Computed values

silica (SiO2) in No. 122 was studied in hybrid DFT (HSE06), where its calculated band gap equals 7.72 eV. Measurements on SiO2 (amorphous, fused silica) find a band gap of 8.9 eV.